Q: What does r2SCAN+rVV10 give for Tl2CeBr6 [R-3]?
A: The calculated energy band gap of an isolated layer is 1.30 eV, the calculated lowest single-layer direct bandgap is 1.30 eV and the calculated SOC-included band gap Eg of the monolayer is 1.22 eV.

Q: What does HSE06 give for LiVI4 [P-1]?
A: The calculated energy band gap of an isolated layer is 1.46 eV.